WC (P-6m2, hexagonal), N diffusing interstitially, host C pushed off its site and replaced by N in the relaxed initial state by RPBE on rescaled r²SCAN geometries (remark: not checked against measurements; a lower path may have been missed) → migration barrier for 3D diffusion without ZPE correction 2.44 eV, 3D diffusion barrier with r2SCAN zero-point correction 2.37 eV
2H-phase MoSe2 (P63/mmc) with 4.17% Fe-for-Mo substitution (dopant concentration 6.7×10²⁰ cm⁻³), bulk van der Waals crystal, ordered neutral dopants, lattice fixed at undoped-host r2SCAN+rVV10 values, mm2 (C2v) site, without spin-orbit coupling by r²SCAN on r²SCAN+rVV10 geometries (remark: not checked against measurements; another form is close in energy, and other methods may prefer it; one dopant per cell can't show mixed charge states) → host-band free-carrier density normalised to the dopant density 0.00
beta-SiC, substitutional Pb impurity at the C site (Pb_C), defect charge +3, spin moment 3 μ_B, concentration 1·10²⁰ cm⁻³, neglecting scattering by free electrons and holes by PBEsol (partly with r²SCAN force constants) + T-matrix and Boltzmann transport (remark: the same calculation in r2SCAN missed its lab check on dopants that give free carriers; the defect's scattering is probably a little low; leaves out scattering by the defect's spin or reorientation; from a small supercell, whose images affect the defect strongly) → lattice thermal conductivity (LTC) at T = 200 K 161 W m⁻¹ K⁻¹, lattice thermal conductivity (LTC) at T = 400 K 120 W m⁻¹ K⁻¹, lattice thermal conductivity (LTC) at T = 600 K 94.2 W m⁻¹ K⁻¹
amorphous oxide with a metal composition of In:Ga:Zn = 3:2:1, O atom (bonded to 2 In and 1 Ga; 3.41 Å from the defect) at an O vacancy holding one H (charge -1; as H on metal; the missing O was bonded to 1 In, 2 Ga and 1 Zn; nearest metals Ga at 1.8 Å, Ga at 2.2 Å, In at 2.5 Å, Ga at 3.0 Å and Zn at 3.2 Å) by HSE06 on r²SCAN geometries (remark: such values missed their lab check; a learned potential made the glass; it may ionize in a larger cell; metals trap two of the electrons, and in HSE06 such forms are almost never as stable as charge +1; includes a lasting rearrangement of the glass) → NQCC C_Q for ¹⁷O 5.41 MHz
MgAl2O4 spinel, substitutional Ru impurity at the Mg site (Ru_Mg), Δμ_i = 0 for all elements, relative to the elemental phases by DFT-HSE06 (remark: a hybrid suits this metal reservoir poorly; not checked against measurements) → E_form (E_F at midgap) 6.84 eV, defect charge state q (E_F at midgap) 0.00 e, ΔE_f(q = +3) with the Fermi energy at the VBM 0.66 eV, ΔE_f(q = +2) with the Fermi energy at the VBM 1.16 eV, ΔE_f(q = +1) with the Fermi energy at the VBM 3.56 eV, ΔE_f(q = 0) with the Fermi energy at the VBM 6.84 eV
amorphous In-Ga-O with In:Ga = 1:5, Ga atom (neighbours O at 1.84, 1.84, 1.85 and 1.87 Å; nearest metal Ga at 3.06 Å; 4.77 Å from the defect) at an O vacancy with one H 3.1 Å away (charge 0; as a hydroxyl; the missing O was bonded to 1 In and 2 Ga; the metals nearest to the vacant site are Ga at 1.5 Å, Ga at 1.5 Å, Ga at 3.0 Å, In at 3.0 Å and In at 3.4 Å) by LAK on r²SCAN geometries (remark: not checked against measurements; a learned potential made the glass; the isotropic part lacks core polarization; this form is never the stable one in HSE06) → Ga-69 isotropic HFCC 133 MHz, principal ⁶⁹Ga hyperfine coupling constant of smallest magnitude 130 MHz, intermediate-magnitude ⁶⁹Ga A-tensor principal component 131 MHz, gallium-69 principal hyperfine parameter A of largest magnitude 139 MHz
amorphous Al3O3N network, one Kr atom, at one supercell's bottleneck, with a closest Kr–Al contact of 2.45 Å and its centre 1.16 Å from the nearest atom of the empty host by transition-state theory on r²SCAN+rVV10 (remark: not checked against measurements; a learned potential made the glass; bonds of the glass change; the gas only turns or shifts at the saddle; a lower path may be missing; uncertain by an order of magnitude or more; a real film may be far more permeable) → log10 of that cell's dilute-gas permeability in mol/(m s Pa) at 25 °C -124.7, log10 of that cell's dilute-gas permeability in mol/(m s Pa) at 200 °C -83.9, log10 of that cell's dilute-gas permeability in mol/(m s Pa) at 400 °C -63.3
GaAs, Ga–O complex (Ga_As–O_As), charge 0, spin 1/2, about C1 symmetry, nucleus: Ga with 3 As at 2.46 to 2.50 Å and 1 Ga at 2.49 Å, 2.49 Å from the atom with the most spin by PBEsol on HSE06 geometries (remark: the isotropic part lacks core polarization) → isotropic hf interaction constant a of ⁶⁹Ga 240 MHz, anisotropic part (A∥ − a_iso)/2 of the ⁶⁹Ga hyperfine interaction 19.2 MHz
O on N's site with added H near the interface of Al2O3 on Al0.25Ga0.75N(0001), interface 1 (Al2O3 on Ga-polar Al0.25Ga0.75N(0001)), 3.6 Å into the Al0.25Ga0.75N by DFT-HSE06 (remark: one site in one model; not checked against measurements) → final-minus-initial energy of the passivation reaction, exchanging atoms with molecular H2, at E_F = E_v + E_g/2 of Al0.25Ga0.75N 1.30 eV
amorphous In-Ga-O with In:Ga = 2:1, O atom (bonded to 1 In and 2 Ga; 3.98 Å from the defect) at interstitial H (charge +1; as a hydroxyl; nearest metals In at 2.6 Å, Ga at 2.6 Å, In at 2.7 Å, In at 2.8 Å and In at 3.5 Å) by DFT-r2SCAN (remark: not checked against measurements; a learned potential made the glass; without the cell's charged background, about 0.2 eV higher per unit of positive charge; with the core hole its sign may differ) → O 1s XPS binding energy shift (initial-state approximation) referenced to the mean of all O sites in the defect-free film -0.14 eV, O 1s BE shift (initial state only, same atom, defective minus pristine) 0.14 eV
non-crystalline SiO2 carrying 4.1 OH per nm² of surface, C atom (in C3H7O2V; bonded to 3 H and C; one of 2 alike) of the adsorbed product of the step O-H* + O-VO(OiPr)2* → (O)2VO(OiPr)* + iPrOH (earlier: VO(OiPr)3 binds at O-H and loses OiPr as iPrOH), surface coverage 0.69 nm⁻² by HSE06 ΔSCF on r²SCAN+rVV10 geometries (remark: its lab check passed, but had no case like this; one small patch, and a learned potential made the glass; the surface is metastable, as it has a lower form; the product may have lower forms) → C 1s BE (vs. E_vac of the adsorbate-free surface, one-point calibration to experiment) 290.47 eV
bare Si0.5Ge0.5(100) with buckled dimers (p(2×2)), etch step PF3(g) → F (on 1 Si) + PF2 (on 1 Ge) (PF3 breaking its P-F bond), 1.22 nm² surface cell by transition-state theory on r²SCAN+rVV10 (remark: not checked against measurements; a higher saddle may lie on the way; one random arrangement of the alloy) → decadic logarithm of the barrier-crossing frequency per vacant site in s⁻¹ from the gas at 1 Torr and 250 °C 3.6, decadic logarithm of the barrier-crossing frequency per vacant site in s⁻¹ from the gas at 1 Torr and 600 °C 3.0, log10(k/s⁻¹) for barrier crossing from the adsorbed state at 25 °C 1.6, log10(k/s⁻¹) for barrier crossing from the adsorbed state at 250 °C 6.5, log10(k/s⁻¹) for barrier crossing from the adsorbed state at 600 °C 9.1
*MoOCl3 → *MoCl3 + *O on Mo(110) predosed with chlorine to 8.0 atoms nm⁻², surface cell area 1.12 nm² by harmonic transition-state theory on r²SCAN+rVV10//rev-vdW-DF2 (remark: the same calculation in rev-vdW-DF2 missed its lab check on clean surfaces' barriers; the layer rearranges into a higher form than its reference, and a lower one may exist; may be too fast, as any rise to the separated fragments isn't counted) → log10 of the forward rate coefficient in s⁻¹ at 200 °C 3.0, log10 of the forward rate coefficient in s⁻¹ at 300 °C 4.7, log10 of the forward rate coefficient in s⁻¹ at 400 °C 5.9, log10(s_r) at 300 °C, with s_r the reactive sticking coefficient without blocking by the layer -7.1
monoclinic HfO2 (P21/c), Mg on Hf's site next to Ti on Hf's site, charge -1, spin 1/2, about C1 symmetry, nucleus: O with 3 Hf at 2.05 to 2.19 Å, 2.61 Å from the atom with the most spin by r²SCAN on HSE06 geometries (remark: this charge is never the stable one; the sign means little, as η is near 1) → quadrupolar coupling constant χ of oxygen-17 1.51 MHz
H-covered Co(0001) at a coverage of 19.0 H atoms/nm², starting from the clean surface, 0.63 nm² surface cell by r²SCAN+rVV10 → mean Bader charge (added H bonded to 3 Co, in an hcp hollow) -0.32 e, mean H-Co bond length (added H bonded to 3 Co, in an hcp hollow) 1.715 Å
amorphous In-Ga-O with In:Ga = 3:1, 10 non-hydroxyl O atoms (those within 4 Å of the defect) at interstitial H (charge -1; as a hydroxyl; nearest metals In at 2.6 Å, In at 2.6 Å, In at 2.9 Å, In at 3.2 Å and In at 3.5 Å) by DFT-r2SCAN (remark: not checked against measurements; a learned potential made the glass; metals trap two of the electrons, and in HSE06 such forms are almost never as stable as charge +1; without the cell's charged background, about 0.2 eV higher per unit of positive charge) → mean initial-state O 1s core-level shift (CLS) in binding energy vs. the same atoms without the defect 0.08 eV